{"formula": "SiHCl3* → SiCl3* + H* on Cl-precovered, Si-terminated CoSi2(111) (9.0 Cl/nm²)", "case": "simulation cell of 1.12 nm² in the surface plane", "xc": "harmonic transition-state theory on RPBE//rev-vdW-DF2", "remark": "the barrier may be too high, as the path starts above the reactants' lowest state; the surface itself rearranges; the layer rearranges into a higher form than its reference, and a lower one may exist; may include a further rebuilding of the surface; may be too fast, as any rise to the separated fragments isn't counted", "log10 of the unblocked reaction probability per gas-surface encounter at 300 °C (no blocking by the layer)": -43.9}
{"formula": "amorphous SiO2 (OH/Si = 1/6, modeled as Si36O75H6)", "case": "reaction Si-O + H2O → Si-OH + H-O of one molecule with one Si-O bond, lowest identified by screening such bonds", "xc": "r²SCAN on r²SCAN+rVV10 geometries", "remark": "barely checked against measurements; the glass is a bond-switching model; probably about 0.2 eV too low, to judge by coupled cluster on molecules", "transition-state energy relative to the gas-phase molecule and pristine glass [eV]": 0.48}
{"formula": "O-site-doped ZnO (P63mc, [Br]/([Br]+[O]) = 6.25%, N_Br = 2.6×10²¹ cm⁻³)", "case": "periodically doped with neutral impurities, r2SCAN cell parameters from before doping, excluding SOC", "xc": "HSE06 on r²SCAN geometries", "remark": "not checked against measurements", "Fermi energy above the conduction band edge for jellium doping of the pure host to the same electron density [eV]": 1.854}
{"formula": "clean molybdenum (110) versus OH-terminated amorphous SiO2 (4.1 OH/nm²)", "case": "initial uptake of MoOCl4 after the inhibitor butanal (100 Pa; a layer with a one-molecule gap in each cell wherever it stays), precursor pressure at the surface 10 Pa", "xc": "transition-state theory on rev-vdW-DF2//r²SCAN+rVV10 (no better than guessing on published processes)", "remark": "this method missed its lab check on sticking probabilities; first steps on ideal surfaces, not a film's selectivity; one patch of a glass that a learned potential made; the limits are for a further step that takes 1 s or no time; the slab has a lower form; this approach missed its lab check on selectivity; uptake on Mo(110) is rough", "log10 uptake-rate ratio, Mo(110) over SiO2, at 250 °C (lower bound)": -1.0, "log10 uptake-rate ratio, Mo(110) over SiO2, at 400 °C (lower bound)": -3.6, "log10 uptake-rate ratio, Mo(110) over SiO2, at 550 °C (lower bound)": -5.3, "upper end of the range of log10(rate on Mo(110) / rate on SiO2) for uptake at 250 °C": 2.3, "upper end of the range of log10(rate on Mo(110) / rate on SiO2) for uptake at 400 °C": 2.7, "upper end of the range of log10(rate on Mo(110) / rate on SiO2) for uptake at 550 °C": 2.7}